PBE predicts that monoclinic GePSe$_3$ in P2$_1$/c, No. 14 has a mean distance from the Ge site to its 5 nearest neighbours of 2.913 Å.